DFT results

PBEsol gives In5Al3PSb7 (#25) (in the unit cell of Ga5Al3PSb7) a directional harmonic mean hole mass ⟨1/mh*⟩⁻¹ of 0.126 m_e.

PBEsol gives Na2ZnTiTe4 (#82) a directional harmonic mean hole mass ⟨1/mh*⟩⁻¹ of 0.799 m_e.

HLE17 gives silver indium selenide (#84) a directional harmonic mean hole mass ⟨1/mh*⟩⁻¹ of 1.621 m_e.

rVV10 predicts that C2H10N2Se5 (#18) has a directional harmonic mean hole mass ⟨1/mh*⟩⁻¹ of 2.396 m_e.

PBEsol predicts that Cs3Rb2CuBiSb (R3m) has a directional harmonic mean hole mass ⟨1/mh*⟩⁻¹ of 0.971 m_e.

r²SCAN+D3(BJ) predicts that C6H6Se4 (#4) (remark: doubtful) has a directional harmonic mean hole mass ⟨1/mh*⟩⁻¹ of 1.777 m_e.

r2SCAN predicts that SnO (Pmn21) (+5.4% shear strain between [001] and [010]) has a directional harmonic mean hole mass ⟨1/mh*⟩⁻¹ of 0.715 m_e.

r2SCAN gives BAl2N2As (#156) a directional harmonic mean hole mass ⟨1/mh*⟩⁻¹ of 0.313 m_e, a Hill shear modulus of 121.0 GPa, an E_VRH of 294.8 GPa, an elastic stiffness coefficient c11 of 377.7 GPa and an elastic stiffness coefficient c12 of 94.40 GPa.

r²SCAN+D3(BJ) predicts that C12H16CdN2Se8 (#12) (remark: doubtful) has a directional harmonic mean hole mass ⟨1/mh*⟩⁻¹ of 1.723 m_e.

PBEsol predicts that CaPb2O5 (C2/c) (remark: doubtful) has a directional harmonic mean hole mass ⟨1/mh*⟩⁻¹ of 2.138 m_e.

GLLB-SC predicts that Pb3Cl4Br2 (#164) (remark: doubtful) has a directional harmonic mean hole mass ⟨1/mh*⟩⁻¹ of 1.990 m_e.

HSEsol predicts that Mg2YSbO6 (R3) (+1.2% shear strain between [0001] and [1-100]) (remark: doubtful) has a directional harmonic mean hole mass ⟨1/mh*⟩⁻¹ of 3.276 m_e.

HSE06 predicts that B-Ta2O5 (C2/c) (-3% uniaxial strain along [100]) (remark: doubtful) has a directional harmonic mean hole mass ⟨1/mh*⟩⁻¹ of 3.378 m_e.

LDA gives Zn3STe2 (Imm2) a directional harmonic mean hole mass ⟨1/mh*⟩⁻¹ of 0.199 m_e.

rSCAN gives niobium(V) oxide (#12) ([100]–[010] shear strain: +1.12%) a directional harmonic mean hole mass ⟨1/mh*⟩⁻¹ of 1.224 m_e.

r2SCAN gives lead metastannate (#99) (remark: doubtful) a directional harmonic mean hole mass ⟨1/mh*⟩⁻¹ of 1.671 m_e.

TPSS predicts that BePb3Te3S (#160) has a directional harmonic mean hole mass ⟨1/mh*⟩⁻¹ of 0.370 m_e.

PBEsol gives Cd6S5Te (R3) a directional harmonic mean hole mass ⟨1/mh*⟩⁻¹ of 0.308 m_e.

r2SCAN gives Pb3MgSnSe5 (R-3m) (R-3m order with 33% unlike pairs) a directional harmonic mean hole mass ⟨1/mh*⟩⁻¹ of 0.146 m_e and a total energy with respect to the R3m-ordered phase of 0.033 meV per atom.

SCAN+rVV10 predicts that CsGeS3 (#2) has a directional harmonic mean hole mass ⟨1/mh*⟩⁻¹ of 1.994 m_e.

r2SCAN gives GaIn3AlN5 (#44) a directional harmonic mean hole mass ⟨1/mh*⟩⁻¹ of 0.262 m_e, a Hill shear modulus of 73.43 GPa, an E_VRH of 191.4 GPa, a ν_VRH of 0.303 and a calculated Vickers hardness (empirical relation) of 11.09 GPa.

LDA (VWN) predicts that CsLaS2 (#166) (ε_biax = +1.6% in the (11-20) plane) has a directional harmonic mean hole mass ⟨1/mh*⟩⁻¹ of 0.814 m_e.

r2SCAN gives scheelite lanthanum niobate (remark: doubtful) a directional harmonic mean hole mass ⟨1/mh*⟩⁻¹ of 2.287 m_e.

r2SCAN predicts that CsInMo2O8 (#164) (remark: doubtful) has a directional harmonic mean hole mass ⟨1/mh*⟩⁻¹ of 3.400 m_e.

PBEsol predicts that CsInTe2 (#40) has a directional harmonic mean hole mass ⟨1/mh*⟩⁻¹ of 0.423 m_e.

optPBE-vdW predicts that C18H10F3NO6S4 (#2) (at 1 GPa) (remark: doubtful) has a directional harmonic mean hole mass ⟨1/mh*⟩⁻¹ of 6.870 m_e.

HSE06 gives NaBaHgBi (#216) ((111) plane strained biaxially by +1.5%, remaining dimensions unchanged) (remark: doubtful) a directional harmonic mean hole mass ⟨1/mh*⟩⁻¹ of 1.026 m_e.

r2SCAN gives Al7PAs6 (#160) (ε_biax = +1% in the (0001) plane) a directional harmonic mean hole mass ⟨1/mh*⟩⁻¹ of 0.313 m_e, a total energy per atom referenced to zero strain of 2.246 meV per atom and a mean in-plane normal stress in the tension-positive convention of 1.652 GPa.

rVV10 gives C4H9PO4S (Pc) a directional harmonic mean hole mass ⟨1/mh*⟩⁻¹ of 1.815 m_e.

LDA gives Pt3PdS8 (#166) a directional harmonic mean hole mass ⟨1/mh*⟩⁻¹ of 0.969 m_e.

OFR2 predicts that InSbSSe2 (#156) (uniaxially strained by +1% along [11-20]) has a directional harmonic mean hole mass ⟨1/mh*⟩⁻¹ of 0.523 m_e and a median optical transition energy of 3.120 eV.

HSE03 gives MgIn2Se2Te2 (#5) (remark: doubtful) a directional harmonic mean hole mass ⟨1/mh*⟩⁻¹ of 0.323 m_e.